| crystal | space group | system | method | result |
|---|---|---|---|---|
| PdFe2MnB2 | Cmm2 | - | DFT-PBEsol | longest distance from Fe to its first shell of neighbours 2.795 Å |
| FeCoPtNi | Pmm2 | -0.8% uniaxial strain along [010] | DFT-PBEsol | longest distance from Fe to its first shell of neighbours 2.619 Å; mean transverse strain 0.323 % |
| Ni9Fe2Mn | Cmmm | - | DFT-PBE | longest distance from Fe to its first shell of neighbours 2.517 Å |
| Co3Fe | Pmm2 | (010) in-plane biaxial strain of -3% | DFT-PBE | longest distance from Fe to its first shell of neighbours 2.528 Å; strain normal to the (010) plane 1.857 % |